Relaxed structures from a DFT study of Cr at the coincidence interface of Mo(110) with Ti-terminated TiN(111)

They can include metastable forms and reference structures, such as a clean host or a free molecule. Learned potentials proposed many of the starting structures, and made any amorphous part.

A periodic cell (CrMo83N39Ti52, net moment 0.2 μB), relaxed in r2SCAN with the first 40 atoms held:
175
Lattice="7.2762 2.5725 0 -1.819 12.8626 0 1.4082 1.3979 23.1221" pbc="T T T"
N 3.259 3.461 18.85
N 6.189 3.461 18.849
N 0.016 13.747 18.849
N 1.681 6.017 18.855
N 4.643 6.024 18.851
N 7.595 6.029 18.851
N 3.031 8.578 18.867
N 5.992 8.583 18.862
N 7.358 11.148 18.868
N 1.496 11.155 18.86
N 4.421 11.15 18.865
N 2.935 13.741 18.851
N 5.852 13.734 18.855
Ti 1.846 2.611 20.042
Ti 4.768 2.605 20.049
Ti 3.209 5.189 20.025
Ti 6.176 5.189 20.032
Ti 1.546 7.737 20.031
Ti 4.521 7.745 20.024
Ti 7.502 7.755 20.022
Ti 2.92 10.304 20.05
Ti 5.861 10.306 20.041
Ti -0.001 10.304 20.053
Ti 1.472 12.885 20.053
Ti 4.369 12.88 20.054
Ti 5.852 15.462 20.052
Mo 3.229 3.897 22.427
Mo 5.931 3.897 22.409
Mo 2.426 6.517 22.389
Mo 5.132 6.501 22.402
Mo 7.82 6.482 22.423
Mo 1.534 9.121 22.399
Mo 4.26 9.118 22.399
Mo 6.982 9.105 22.392
Mo 0.562 11.66 22.371
Mo 3.323 11.675 22.378
Mo 6.073 11.687 22.39
Mo -0.437 14.193 22.389
Mo 2.311 14.204 22.375
Mo 5.072 14.217 22.37
Mo 0.955 1.243 1.498
Mo 0.057 3.823 1.528
Mo 2.776 3.821 1.521
Mo 5.501 3.819 1.509
Mo 1.895 6.395 1.512
Mo 4.615 6.396 1.525
Mo 0.981 8.974 1.476
Mo 3.715 8.972 1.484
Mo 6.445 8.969 1.497
Mo 0.052 11.542 1.47
Mo 2.786 11.546 1.469
Mo 5.521 11.548 1.47
Mo 1.866 14.107 1.487
Mo 4.596 14.11 1.477
Mo 1.88 2.535 3.729
Mo 4.605 2.536 3.724
Mo 0.968 5.112 3.731
Mo 3.698 5.111 3.735
Mo 6.429 5.108 3.733
Mo 0.062 7.684 3.716
Mo 2.786 7.686 3.721
Mo 5.516 7.686 3.725
Mo -0.845 10.253 3.704
Mo 1.883 10.254 3.704
Mo 4.613 10.255 3.71
Mo 0.966 12.826 3.71
Mo 3.7 12.826 3.706
Mo 5.512 15.4 3.716
Mo 3.702 8.97 5.945
Mo 0.064 11.54 5.944
Mo 2.79 11.54 5.94
Mo 5.527 11.537 5.948
Mo 0.976 1.253 5.963
Mo 0.058 3.831 5.965
Mo 2.787 3.829 5.969
Mo 5.519 3.827 5.967
Mo 1.871 6.407 5.965
Mo 4.607 6.404 5.961
Mo 0.962 8.958 5.957
Mo 6.44 8.983 5.967
Mo 1.888 14.115 5.955
Mo 4.617 14.113 5.952
Cr 0.05 7.688 8.126
Mo -0.822 10.233 8.149
Mo 1.883 10.243 8.138
Mo 4.631 10.255 8.135
Mo 1.888 2.54 8.196
Mo 4.622 2.541 8.193
Mo 0.948 5.135 8.184
Mo 3.69 5.115 8.192
Mo 6.43 5.112 8.196
Mo 2.749 7.689 8.159
Mo 5.51 7.701 8.174
Mo 0.987 12.832 8.173
Mo 3.72 12.828 8.16
Mo 5.534 15.405 8.183
Mo 5.53 11.545 10.35
Mo 1.026 1.271 10.407
Mo 2.768 3.821 10.404
Mo 5.537 3.832 10.409
Mo 1.796 6.372 10.365
Mo 4.543 6.371 10.386
Mo 7.288 6.379 10.395
Mo 0.927 8.951 10.363
Mo 3.645 8.951 10.387
Mo 6.373 8.95 10.362
Mo 0.142 11.577 10.358
Mo 2.834 11.569 10.352
Mo 1.964 14.143 10.398
Mo 4.705 14.148 10.379
Ti 1.81 2.599 12.724
Ti 4.705 2.594 12.725
Ti 0.347 5.179 12.725
Ti 3.274 5.179 12.724
Ti 6.186 5.175 12.725
Ti 1.707 7.746 12.744
Ti 4.675 7.749 12.74
Ti 0.037 10.292 12.744
Ti 6.001 10.303 12.748
Ti 1.421 12.874 12.731
Ti 4.354 12.869 12.738
Ti 5.786 15.451 12.726
Ti 3.014 10.296 12.755
N 3.256 1.736 13.928
N 1.775 4.329 13.914
N 4.697 4.322 13.919
N 7.615 4.315 13.924
N 0.226 6.903 13.906
N 3.18 6.906 13.906
N 6.123 6.905 13.91
N 1.571 9.46 13.922
N 4.537 9.469 13.915
N 0.008 12.018 13.928
N 2.944 12.022 13.928
N 5.89 12.026 13.922
N 4.358 14.594 13.928
Ti 3.223 3.463 15.125
Ti 6.149 3.458 15.124
Ti 1.701 6.045 15.127
Ti 4.638 6.043 15.127
Ti 7.571 6.04 15.125
Ti 0.136 8.605 15.133
Ti 3.088 8.61 15.134
Ti 6.036 8.616 15.13
Ti 1.512 11.168 15.128
Ti 4.461 11.172 15.131
Ti -0.021 13.743 15.123
Ti 2.91 13.739 15.123
Ti 5.846 13.738 15.124
N 1.792 2.598 16.383
N 4.72 2.597 16.386
N 3.198 5.17 16.38
N 6.136 5.171 16.38
N 1.629 7.741 16.388
N 4.581 7.741 16.384
N 7.53 7.742 16.38
N 0.066 10.311 16.396
N 3.008 10.312 16.395
N 5.955 10.312 16.392
N 1.476 12.883 16.392
N 4.407 12.883 16.395
N 5.826 15.457 16.389
Ti 1.748 4.311 17.646
Ti 4.693 4.314 17.65
Ti 3.122 6.874 17.64
Ti 6.074 6.879 17.642
Ti 1.562 9.437 17.647
Ti 4.503 9.437 17.645
Ti 7.448 9.44 17.642
Ti 5.904 12.012 17.649
Ti 7.632 4.314 17.653
Ti 0.047 12.02 17.651
Ti 2.974 12.016 17.651
Ti 1.47 14.603 17.654
Ti 4.398 14.598 17.653

A periodic cell (CrMo83N39Ti52), relaxed in r2SCAN with the first 40 atoms held:
175
Lattice="7.2762 2.5725 0 -1.819 12.8626 0 1.4082 1.3979 23.1221" pbc="T T T"
N 3.259 3.461 18.85
N 6.189 3.461 18.849
N 0.016 13.747 18.849
N 1.681 6.017 18.855
N 4.643 6.024 18.851
N 7.595 6.029 18.851
N 3.031 8.578 18.867
N 5.992 8.583 18.862
N 7.358 11.148 18.868
N 1.496 11.155 18.86
N 4.421 11.15 18.865
N 2.935 13.741 18.851
N 5.852 13.734 18.855
Ti 1.846 2.611 20.042
Ti 4.768 2.605 20.049
Ti 3.209 5.189 20.025
Ti 6.176 5.189 20.032
Ti 1.546 7.737 20.031
Ti 4.521 7.745 20.024
Ti 7.502 7.755 20.022
Ti 2.92 10.304 20.05
Ti 5.861 10.306 20.041
Ti -0.001 10.304 20.053
Ti 1.472 12.885 20.053
Ti 4.369 12.88 20.054
Ti 5.852 15.462 20.052
Mo 3.229 3.897 22.427
Mo 5.931 3.897 22.409
Mo 2.426 6.517 22.389
Mo 5.132 6.501 22.402
Mo 7.82 6.482 22.423
Mo 1.534 9.121 22.399
Mo 4.26 9.118 22.399
Mo 6.982 9.105 22.392
Mo 0.562 11.66 22.371
Mo 3.323 11.675 22.378
Mo 6.073 11.687 22.39
Mo -0.437 14.193 22.389
Mo 2.311 14.204 22.375
Mo 5.072 14.217 22.37
Mo 0.953 1.243 1.498
Mo 0.055 3.821 1.528
Mo 2.774 3.82 1.521
Mo 5.5 3.817 1.509
Mo 1.893 6.394 1.512
Mo 4.614 6.394 1.524
Mo 0.978 8.974 1.475
Mo 3.712 8.972 1.484
Mo 6.443 8.969 1.497
Mo 0.049 11.543 1.47
Mo 2.783 11.546 1.468
Mo 5.519 11.548 1.471
Mo 1.863 14.106 1.487
Mo 4.593 14.11 1.476
Mo 1.878 2.532 3.731
Mo 4.601 2.533 3.724
Mo 0.966 5.109 3.729
Mo 3.698 5.106 3.732
Mo 6.428 5.104 3.735
Mo 0.057 7.685 3.713
Mo 2.783 7.684 3.719
Mo 5.512 7.683 3.725
Mo -0.852 10.256 3.702
Mo 1.877 10.258 3.706
Mo 4.604 10.258 3.71
Mo 0.961 12.827 3.713
Mo 3.691 12.829 3.706
Mo 5.51 15.397 3.719
Mo 0.965 8.976 5.94
Mo 3.694 8.973 5.945
Mo 6.425 8.969 5.948
Mo 2.773 11.555 5.949
Mo 5.511 11.552 5.939
Mo 0.98 1.242 5.974
Mo 0.055 3.82 5.966
Mo 2.783 3.818 5.968
Mo 5.514 3.817 5.968
Mo 1.876 6.396 5.954
Mo 4.602 6.394 5.96
Mo 0.066 11.558 5.964
Mo 1.871 14.101 5.976
Mo 4.608 14.115 5.951
Mo 0.043 7.69 8.148
Mo -0.831 10.276 8.147
Mo 1.873 10.286 8.137
Mo 4.597 10.265 8.137
Mo 1.891 2.505 8.194
Mo 4.604 2.522 8.188
Mo 0.952 5.102 8.187
Mo 3.685 5.098 8.192
Mo 6.425 5.095 8.195
Mo 2.765 7.686 8.163
Mo 5.495 7.681 8.177
Cr 0.975 12.835 8.164
Mo 3.685 12.838 8.159
Mo 5.549 15.402 8.179
Mo 0.129 11.602 10.327
Mo 2.805 11.585 10.336
Mo 1.031 1.26 10.393
Mo 2.77 3.807 10.403
Mo 5.533 3.821 10.407
Mo 1.806 6.356 10.38
Mo 4.54 6.359 10.387
Mo 7.288 6.367 10.395
Mo 6.357 8.937 10.382
Mo 0.917 8.973 10.385
Mo 3.634 8.954 10.386
Mo 5.497 11.563 10.369
Mo 1.947 14.133 10.376
Mo 4.69 14.153 10.375
Ti 1.811 2.597 12.722
Ti 4.707 2.594 12.724
Ti 0.348 5.176 12.73
Ti 3.276 5.177 12.725
Ti 6.187 5.174 12.724
Ti 1.71 7.744 12.748
Ti 4.676 7.748 12.739
Ti 0.044 10.295 12.745
Ti 1.423 12.876 12.726
Ti 4.36 12.868 12.74
Ti 5.788 15.45 12.722
Ti 3.024 10.297 12.751
Ti 6.009 10.306 12.755
N 3.258 1.736 13.925
N 1.777 4.327 13.914
N 4.699 4.321 13.919
N 7.617 4.314 13.922
N 0.23 6.902 13.91
N 3.183 6.905 13.908
N 6.124 6.904 13.91
N 1.576 9.463 13.921
N 4.541 9.469 13.915
N 0.011 12.02 13.924
N 2.946 12.023 13.924
N 5.896 12.029 13.925
N 4.361 14.594 13.927
Ti 3.225 3.462 15.125
Ti 6.151 3.457 15.123
Ti 1.704 6.044 15.13
Ti 4.641 6.042 15.128
Ti 7.573 6.039 15.126
Ti 0.141 8.606 15.135
Ti 3.091 8.612 15.134
Ti 6.038 8.615 15.132
Ti 1.517 11.169 15.127
Ti 4.464 11.173 15.132
Ti -0.018 13.742 15.121
Ti 2.912 13.739 15.122
Ti 5.85 13.74 15.124
N 1.793 2.597 16.382
N 4.721 2.596 16.385
N 3.199 5.169 16.38
N 6.137 5.17 16.38
N 1.631 7.741 16.389
N 4.582 7.741 16.384
N 7.531 7.741 16.381
N 0.068 10.312 16.395
N 3.01 10.312 16.395
N 5.957 10.313 16.392
N 1.478 12.884 16.392
N 4.408 12.883 16.394
N 5.828 15.457 16.389
Ti 1.749 4.311 17.646
Ti 3.123 6.874 17.64
Ti 6.075 6.879 17.642
Ti 1.563 9.437 17.647
Ti 4.503 9.437 17.645
Ti 7.449 9.44 17.642
Ti 2.975 12.016 17.65
Ti 5.905 12.012 17.649
Ti 4.694 4.313 17.65
Ti 7.632 4.314 17.653
Ti 0.048 12.02 17.651
Ti 1.47 14.602 17.654
Ti 4.398 14.598 17.653

A periodic cell (CrMo83N39Ti52, net moment 1.1 μB), relaxed in r2SCAN with the first 40 atoms held:
175
Lattice="7.2762 2.5725 0 -1.819 12.8626 0 1.4082 1.3979 23.1221" pbc="T T T"
N 3.259 3.461 18.85
N 6.189 3.461 18.849
N 0.016 13.747 18.849
N 1.681 6.017 18.855
N 4.643 6.024 18.851
N 7.595 6.029 18.851
N 3.031 8.578 18.867
N 5.992 8.583 18.862
N 7.358 11.148 18.868
N 1.496 11.155 18.86
N 4.421 11.15 18.865
N 2.935 13.741 18.851
N 5.852 13.734 18.855
Ti 1.846 2.611 20.042
Ti 4.768 2.605 20.049
Ti 3.209 5.189 20.025
Ti 6.176 5.189 20.032
Ti 1.546 7.737 20.031
Ti 4.521 7.745 20.024
Ti 7.502 7.755 20.022
Ti 2.92 10.304 20.05
Ti 5.861 10.306 20.041
Ti -0.001 10.304 20.053
Ti 1.472 12.885 20.053
Ti 4.369 12.88 20.054
Ti 5.852 15.462 20.052
Mo 3.229 3.897 22.427
Mo 5.931 3.897 22.409
Mo 2.426 6.517 22.389
Mo 5.132 6.501 22.402
Mo 7.82 6.482 22.423
Mo 1.534 9.121 22.399
Mo 4.26 9.118 22.399
Mo 6.982 9.105 22.392
Mo 0.562 11.66 22.371
Mo 3.323 11.675 22.378
Mo 6.073 11.687 22.39
Mo -0.437 14.193 22.389
Mo 2.311 14.204 22.375
Mo 5.072 14.217 22.37
Mo 0.951 1.242 1.496
Mo 0.053 3.822 1.527
Mo 2.773 3.82 1.519
Mo 5.497 3.818 1.508
Mo 1.891 6.394 1.512
Mo 4.611 6.395 1.523
Mo 0.977 8.973 1.475
Mo 3.711 8.971 1.483
Mo 6.441 8.968 1.495
Mo 0.048 11.542 1.47
Mo 2.783 11.545 1.467
Mo 5.518 11.547 1.47
Mo 1.862 14.106 1.487
Mo 4.592 14.11 1.475
Mo 1.873 2.534 3.729
Mo 4.598 2.535 3.722
Mo 0.962 5.108 3.728
Mo 3.693 5.108 3.733
Mo 6.423 5.106 3.731
Mo 0.056 7.682 3.715
Mo 2.781 7.683 3.719
Mo 5.509 7.683 3.725
Mo -0.853 10.254 3.701
Mo 1.876 10.254 3.704
Mo 4.605 10.254 3.708
Mo 0.959 12.826 3.708
Mo 3.692 12.826 3.704
Mo 5.506 15.398 3.716
Mo 0.961 8.969 5.94
Mo 3.691 8.967 5.945
Mo 0.056 11.54 5.947
Mo 2.779 11.542 5.941
Mo 5.508 11.541 5.938
Mo 4.604 14.113 5.949
Mo 0.966 1.251 5.961
Mo 0.047 3.827 5.969
Mo 2.778 3.824 5.968
Mo 5.51 3.824 5.967
Mo 1.871 6.397 5.958
Mo 4.598 6.396 5.961
Mo 6.42 8.969 5.952
Mo 1.878 14.113 5.956
Mo -0.843 10.258 8.15
Mo 1.876 2.535 8.199
Mo 4.609 2.539 8.194
Mo 0.943 5.106 8.193
Mo 3.679 5.106 8.197
Mo 6.419 5.105 8.198
Mo 0.034 7.684 8.159
Mo 2.758 7.68 8.169
Mo 5.473 7.689 8.193
Mo 1.889 10.245 8.159
Mo 4.589 10.252 8.152
Mo 0.974 12.834 8.173
Mo 3.708 12.831 8.166
Mo 5.522 15.406 8.185
Mo 1.015 1.27 10.411
Mo 2.76 3.817 10.411
Mo 5.528 3.829 10.412
Mo 1.806 6.379 10.389
Mo 4.533 6.357 10.384
Mo 7.277 6.382 10.403
Cr 3.628 8.94 10.367
Mo 6.349 8.936 10.392
Mo 0.904 8.961 10.392
Mo 5.479 11.527 10.382
Mo 0.119 11.572 10.364
Mo 2.804 11.578 10.354
Mo 1.949 14.143 10.401
Mo 4.687 14.148 10.382
Ti 1.809 2.598 12.727
Ti 4.705 2.592 12.728
Ti 0.351 5.177 12.734
Ti 3.276 5.178 12.726
Ti 6.186 5.173 12.727
Ti 4.678 7.747 12.717
Ti 3.028 10.295 12.732
Ti 1.424 12.874 12.734
Ti 4.363 12.868 12.743
Ti 5.787 15.45 12.729
Ti 1.711 7.743 12.756
Ti 0.051 10.293 12.755
Ti 6.022 10.311 12.766
N 3.258 1.735 13.93
N 1.778 4.327 13.918
N 4.699 4.321 13.922
N 7.616 4.314 13.927
N 0.234 6.9 13.916
N 3.187 6.905 13.908
N 6.12 6.906 13.907
N 1.582 9.464 13.922
N 4.547 9.47 13.903
N 0.013 12.02 13.931
N 2.949 12.016 13.924
N 5.898 12.029 13.93
N 4.361 14.592 13.931
Ti 3.225 3.462 15.127
Ti 6.15 3.456 15.125
Ti 1.705 6.044 15.132
Ti 4.641 6.043 15.127
Ti 7.573 6.038 15.128
Ti 0.146 8.606 15.14
Ti 3.096 8.613 15.128
Ti 6.037 8.614 15.127
Ti 1.52 11.168 15.128
Ti 4.465 11.17 15.129
Ti -0.018 13.742 15.125
Ti 2.913 13.739 15.125
Ti 5.851 13.737 15.128
N 1.793 2.598 16.384
N 4.721 2.596 16.387
N 3.2 5.169 16.381
N 6.137 5.17 16.381
N 1.635 7.741 16.389
N 4.583 7.741 16.382
N 7.532 7.742 16.381
N 0.069 10.311 16.398
N 3.012 10.311 16.394
N 5.959 10.312 16.393
N 1.479 12.883 16.393
N 4.409 12.882 16.395
N 5.828 15.457 16.391
Ti 1.749 4.31 17.647
Ti 3.123 6.874 17.64
Ti 6.075 6.88 17.641
Ti 1.564 9.437 17.647
Ti 4.504 9.437 17.644
Ti 7.449 9.44 17.643
Ti 4.694 4.314 17.651
Ti 7.632 4.315 17.654
Ti 0.049 12.02 17.652
Ti 2.976 12.015 17.65
Ti 5.905 12.012 17.65
Ti 1.47 14.602 17.655
Ti 4.398 14.598 17.654

A periodic cell (CrMo83N39Ti52, net moment 1.3 μB), relaxed in r2SCAN with the first 40 atoms held:
175
Lattice="7.2762 2.5725 0 -1.819 12.8626 0 1.4082 1.3979 23.1221" pbc="T T T"
N 3.259 3.461 18.85
N 6.189 3.461 18.849
N 0.016 13.747 18.849
N 1.681 6.017 18.855
N 4.643 6.024 18.851
N 7.595 6.029 18.851
N 3.031 8.578 18.867
N 5.992 8.583 18.862
N 7.358 11.148 18.868
N 1.496 11.155 18.86
N 4.421 11.15 18.865
N 2.935 13.741 18.851
N 5.852 13.734 18.855
Ti 1.846 2.611 20.042
Ti 4.768 2.605 20.049
Ti 3.209 5.189 20.025
Ti 6.176 5.189 20.032
Ti 1.546 7.737 20.031
Ti 4.521 7.745 20.024
Ti 7.502 7.755 20.022
Ti 2.92 10.304 20.05
Ti 5.861 10.306 20.041
Ti -0.001 10.304 20.053
Ti 1.472 12.885 20.053
Ti 4.369 12.88 20.054
Ti 5.852 15.462 20.052
Mo 3.229 3.897 22.427
Mo 5.931 3.897 22.409
Mo 2.426 6.517 22.389
Mo 5.132 6.501 22.402
Mo 7.82 6.482 22.423
Mo 1.534 9.121 22.399
Mo 4.26 9.118 22.399
Mo 6.982 9.105 22.392
Mo 0.562 11.66 22.371
Mo 3.323 11.675 22.378
Mo 6.073 11.687 22.39
Mo -0.437 14.193 22.389
Mo 2.311 14.204 22.375
Mo 5.072 14.217 22.37
Mo 0.956 1.244 1.498
Mo 0.057 3.822 1.525
Mo 2.777 3.821 1.52
Mo 5.502 3.818 1.507
Mo 1.897 6.394 1.511
Mo 4.617 6.396 1.524
Mo 0.982 8.974 1.475
Mo 3.716 8.971 1.483
Mo 6.447 8.969 1.497
Mo 0.053 11.543 1.469
Mo 2.787 11.546 1.469
Mo 5.522 11.548 1.469
Mo 1.867 14.107 1.485
Mo 4.597 14.111 1.477
Mo 1.881 2.534 3.727
Mo 4.606 2.537 3.724
Mo 0.973 5.11 3.732
Mo 3.702 5.107 3.733
Mo 6.432 5.107 3.732
Mo 0.064 7.684 3.712
Mo 2.791 7.684 3.719
Mo 5.518 7.683 3.725
Mo -0.844 10.254 3.702
Mo 1.886 10.255 3.703
Mo 4.614 10.255 3.709
Mo 0.967 12.828 3.71
Mo 3.7 12.827 3.704
Mo 5.514 15.398 3.714
Mo 0.978 8.966 5.946
Mo 3.704 8.967 5.946
Mo 0.067 11.544 5.944
Mo 2.792 11.545 5.94
Mo 5.521 11.543 5.939
Mo 0.977 1.257 5.967
Mo 0.064 3.825 5.966
Mo 2.793 3.828 5.972
Mo 5.524 3.825 5.965
Mo 1.883 6.398 5.954
Mo 4.611 6.396 5.961
Mo 6.435 8.967 5.951
Mo 1.89 14.116 5.957
Mo 4.618 14.117 5.95
Mo 1.895 10.254 8.146
Mo 4.612 10.255 8.143
Mo 1.889 2.536 8.202
Mo 4.624 2.544 8.196
Mo 0.962 5.109 8.197
Mo 3.694 5.102 8.188
Mo 6.419 5.117 8.212
Mo 0.056 7.682 8.155
Mo 2.794 7.668 8.189
Mo 5.506 7.68 8.183
Mo -0.827 10.261 8.154
Mo 0.991 12.838 8.176
Mo 3.72 12.835 8.165
Mo 5.537 15.408 8.186
Mo 1.032 1.28 10.411
Mo 2.795 3.842 10.411
Mo 5.542 3.835 10.41
Cr 4.58 6.34 10.368
Mo 1.829 6.362 10.393
Mo 7.299 6.375 10.404
Mo 3.648 8.949 10.395
Mo 6.351 8.907 10.388
Mo 0.934 8.957 10.395
Mo 0.14 11.582 10.365
Mo 2.831 11.576 10.358
Mo 5.515 11.552 10.372
Mo 1.965 14.149 10.403
Mo 4.703 14.157 10.384
Ti 1.811 2.601 12.727
Ti 4.707 2.598 12.726
Ti 0.344 5.179 12.735
Ti 3.273 5.182 12.726
Ti 6.181 5.18 12.716
Ti 4.663 7.741 12.71
Ti 1.422 12.876 12.734
Ti 4.355 12.869 12.742
Ti 5.786 15.454 12.729
Ti 1.692 7.749 12.764
Ti 0.036 10.295 12.754
Ti 3.014 10.295 12.756
Ti 5.999 10.304 12.754
N 3.256 1.738 13.929
N 1.778 4.33 13.915
N 4.697 4.324 13.919
N 7.614 4.319 13.923
N 0.222 6.9 13.914
N 3.176 6.907 13.902
N 6.118 6.908 13.904
N 1.57 9.463 13.93
N 4.535 9.459 13.912
N 0.008 12.021 13.931
N 2.943 12.022 13.93
N 5.889 12.025 13.928
N 4.358 14.596 13.93
Ti 3.222 3.464 15.126
Ti 6.148 3.461 15.124
Ti 1.702 6.043 15.131
Ti 4.638 6.047 15.121
Ti 7.571 6.039 15.124
Ti 0.135 8.604 15.139
Ti 3.089 8.608 15.134
Ti 6.034 8.615 15.127
Ti 1.513 11.168 15.131
Ti 4.459 11.173 15.134
Ti -0.02 13.743 15.125
Ti 2.91 13.741 15.124
Ti 5.845 13.74 15.127
N 1.791 2.599 16.383
N 4.72 2.598 16.386
N 3.199 5.171 16.38
N 6.135 5.172 16.379
N 1.629 7.741 16.391
N 4.58 7.741 16.384
N 7.528 7.742 16.382
N 0.065 10.311 16.398
N 3.007 10.311 16.396
N 5.954 10.311 16.393
N 1.476 12.884 16.394
N 4.406 12.883 16.396
N 5.826 15.459 16.39
Ti 1.747 4.311 17.647
Ti 4.693 4.314 17.649
Ti 3.121 6.874 17.641
Ti 6.073 6.879 17.641
Ti 1.563 9.438 17.649
Ti 4.502 9.437 17.645
Ti 7.448 9.44 17.644
Ti 5.903 12.012 17.65
Ti 7.632 4.315 17.653
Ti 0.047 12.021 17.653
Ti 2.974 12.016 17.651
Ti 1.469 14.603 17.654
Ti 4.398 14.598 17.653

A periodic cell (CrMo83N39Ti52, net moment 1.3 μB), relaxed in r2SCAN with the first 40 atoms held:
175
Lattice="7.2762 2.5725 0 -1.819 12.8626 0 1.4082 1.3979 23.1221" pbc="T T T"
N 3.259 3.461 18.85
N 6.189 3.461 18.849
N 0.016 13.747 18.849
N 1.681 6.017 18.855
N 4.643 6.024 18.851
N 7.595 6.029 18.851
N 3.031 8.578 18.867
N 5.992 8.583 18.862
N 7.358 11.148 18.868
N 1.496 11.155 18.86
N 4.421 11.15 18.865
N 2.935 13.741 18.851
N 5.852 13.734 18.855
Ti 1.846 2.611 20.042
Ti 4.768 2.605 20.049
Ti 3.209 5.189 20.025
Ti 6.176 5.189 20.032
Ti 1.546 7.737 20.031
Ti 4.521 7.745 20.024
Ti 7.502 7.755 20.022
Ti 2.92 10.304 20.05
Ti 5.861 10.306 20.041
Ti -0.001 10.304 20.053
Ti 1.472 12.885 20.053
Ti 4.369 12.88 20.054
Ti 5.852 15.462 20.052
Mo 3.229 3.897 22.427
Mo 5.931 3.897 22.409
Mo 2.426 6.517 22.389
Mo 5.132 6.501 22.402
Mo 7.82 6.482 22.423
Mo 1.534 9.121 22.399
Mo 4.26 9.118 22.399
Mo 6.982 9.105 22.392
Mo 0.562 11.66 22.371
Mo 3.323 11.675 22.378
Mo 6.073 11.687 22.39
Mo -0.437 14.193 22.389
Mo 2.311 14.204 22.375
Mo 5.072 14.217 22.37
Mo 0.954 1.243 1.496
Mo 0.055 3.823 1.527
Mo 2.775 3.821 1.52
Mo 5.5 3.818 1.508
Mo 1.894 6.395 1.511
Mo 4.613 6.395 1.522
Mo 0.98 8.974 1.474
Mo 3.714 8.971 1.484
Mo 6.444 8.968 1.495
Mo 0.05 11.542 1.471
Mo 2.784 11.547 1.467
Mo 5.52 11.547 1.47
Mo 1.864 14.107 1.487
Mo 4.595 14.11 1.475
Mo 1.876 2.536 3.73
Mo 4.602 2.535 3.72
Mo 0.966 5.109 3.73
Mo 3.697 5.108 3.732
Mo 6.426 5.106 3.73
Mo 0.059 7.684 3.713
Mo 2.785 7.683 3.72
Mo 5.514 7.683 3.728
Mo -0.849 10.254 3.701
Mo 1.881 10.254 3.705
Mo 4.608 10.256 3.706
Mo 0.963 12.827 3.709
Mo 3.696 12.827 3.704
Mo 5.508 15.4 3.716
Mo 0.967 8.968 5.942
Mo 3.699 8.968 5.945
Mo 6.425 8.97 5.949
Mo 0.059 11.544 5.944
Mo 2.785 11.543 5.94
Mo 5.517 11.541 5.943
Mo 4.611 14.116 5.949
Mo 0.97 1.253 5.963
Mo 0.056 3.827 5.969
Mo 2.786 3.825 5.966
Mo 5.513 3.83 5.972
Mo 1.876 6.396 5.956
Mo 4.604 6.398 5.963
Mo 1.883 14.116 5.956
Mo 1.886 10.256 8.144
Mo 4.603 10.255 8.144
Mo 1.882 2.54 8.2
Mo 4.616 2.541 8.193
Mo 0.948 5.102 8.183
Mo 3.672 5.116 8.209
Mo 6.421 5.106 8.204
Mo 0.06 7.67 8.174
Mo 2.765 7.681 8.174
Mo 5.495 7.683 8.188
Mo -0.837 10.258 8.154
Mo 0.981 12.837 8.175
Mo 3.713 12.836 8.165
Mo 5.528 15.408 8.186
Mo 1.02 1.275 10.412
Mo 2.768 3.818 10.406
Mo 5.534 3.84 10.413
Cr 1.828 6.339 10.363
Mo 4.541 6.366 10.398
Mo 7.301 6.399 10.403
Mo 3.62 8.92 10.395
Mo 6.363 8.94 10.393
Mo 0.917 8.97 10.391
Mo 5.5 11.547 10.377
Mo 0.127 11.583 10.365
Mo 2.82 11.57 10.356
Mo 1.956 14.149 10.4
Mo 4.692 14.153 10.383
Ti 1.811 2.601 12.725
Ti 4.706 2.595 12.728
Ti 0.347 5.18 12.733
Ti 3.272 5.181 12.714
Ti 6.187 5.176 12.727
Ti 1.706 7.736 12.719
Ti 4.678 7.751 12.748
Ti 1.423 12.874 12.734
Ti 4.359 12.869 12.744
Ti 5.786 15.452 12.729
Ti 0.042 10.292 12.753
Ti 3.021 10.296 12.755
Ti 6.004 10.309 12.763
N 3.258 1.737 13.929
N 1.778 4.328 13.916
N 4.696 4.324 13.919
N 7.616 4.316 13.926
N 0.228 6.903 13.907
N 3.182 6.907 13.902
N 6.126 6.904 13.913
N 1.576 9.452 13.918
N 4.54 9.468 13.919
N 0.01 12.02 13.931
N 2.946 12.021 13.929
N 5.894 12.028 13.931
N 4.359 14.594 13.931
Ti 3.224 3.464 15.125
Ti 6.15 3.457 15.126
Ti 1.704 6.047 15.123
Ti 4.64 6.041 15.126
Ti 7.572 6.04 15.128
Ti 0.142 8.603 15.134
Ti 3.088 8.611 15.129
Ti 6.039 8.615 15.134
Ti 1.514 11.169 15.13
Ti 4.463 11.171 15.136
Ti -0.019 13.743 15.124
Ti 2.911 13.739 15.124
Ti 5.848 13.739 15.128
N 1.793 2.598 16.384
N 4.72 2.597 16.387
N 3.198 5.171 16.379
N 6.137 5.171 16.381
N 1.631 7.74 16.388
N 4.582 7.741 16.384
N 7.532 7.742 16.381
N 0.067 10.31 16.397
N 3.009 10.31 16.395
N 5.956 10.312 16.395
N 1.478 12.883 16.393
N 4.407 12.883 16.397
N 5.827 15.458 16.391
Ti 1.748 4.311 17.646
Ti 4.693 4.315 17.65
Ti 3.122 6.874 17.64
Ti 6.075 6.879 17.643
Ti 1.563 9.437 17.647
Ti 4.503 9.437 17.646
Ti 7.448 9.441 17.642
Ti 5.905 12.012 17.65
Ti 7.632 4.314 17.654
Ti 0.048 12.02 17.652
Ti 2.974 12.015 17.651
Ti 1.47 14.602 17.655
Ti 4.398 14.598 17.654
